DFT results

We ran B3LYP-D4/C-PCM with no outer waters on [TeF2(OH)3]⁻ dissolved in water (distorted square pyramidal, singlet) and found that its d_min(Te–F) is 2.141 Å, its length of the longest tellurium–fluorine bond is 2.146 Å, its shortest distance from Te to a coordinated hydroxide oxygen is 1.985 Å and its max. tellurium–hydroxide bond length r(Te–OH) is 2.057 Å.